Calculated properties

Pt8In2Po in #123; DFT-r2SCAN; net magnetic moment μ: 0.00 Bohr magnetons per atom
ErCuHg2 in #216; DFT-PBEsol (remark: 4f moments left out); net magnetic moment μ: 0.00 Bohr magnetons per atom